Simulation summary

MnO(SO4)·H2O (#12) by r2SCAN meta-GGA -> net spin moment 0.0 μB per atom
Ba2BeBiN (#63) by r2SCAN+rVV10 -> net spin moment 0.0 μB per atom
Ge2Sb2Te4Se (#156) by r2SCAN+D4 -> net spin moment 0.0 μB per atom
Rb2NdScSe4 (#160) by r2SCAN+rVV10 (remark: 4f moments left out) -> net spin moment 0.0 μB per atom